In-Ga-Zn oxide (amorphous, 1:1:4 metal atomic ratio), Zn atom (bonded to 4 O; to 5 O without the defect; 1.99 Å from the defect) at an O vacancy (charge +2; the missing O was bonded to 1 In and 3 Zn; nearest metals Zn at 2.0 Å, Zn at 2.3 Å, In at 2.4 Å, Zn at 2.6 Å and Zn at 3.3 Å) by LAK on r2SCAN geometries (remark: such values missed their lab check; a learned potential made the glass) → quadrupole coupling C_Q of ⁶⁷Zn 14.9 MHz
HCHO adsorption on Ru/Si-terminated CsCl-type RuSi(110) by rev-vdW-DF2 (remark: this method missed its lab check) → adsorption energy (negative if bound) -0.96 eV, formation energy (against CH4(g), H2O(g) and H2(g)) 1.37 eV
an adatom of Ti on free-standing monolayer 1T-SnSe2 by DFT-HSE06 → most stable charge with Fermi level in mid gap 1 e, highest stable charge 2 e, lowest stable charge 0.00 e
the reaction CH3NH* → CH2NH* + H* on Si-terminated IrSi(011) (axes b < a < c) by harmonic transition-state theory on optB88-vdW//rev-vdW-DF2 (remark: the same calculation in rev-vdW-DF2 missed its lab check on barriers) → log10 of the forward rate constant in s⁻¹ (200 °C) 3.9, log10 of the forward rate constant in s⁻¹ (300 °C) 5.3, log10 of the forward rate constant in s⁻¹ (400 °C) 6.2, log10 of the backward rate constant in s⁻¹ (300 °C, per site at unit coverages) 10.9